DFT results

Within r2SCAN+rVV10, a hydrogen atom occupying an oxygen lattice site in rhombohedral BaTiO3 (substitution level 1/21) is found to have a substitution energy E_sub of 4.4 eV.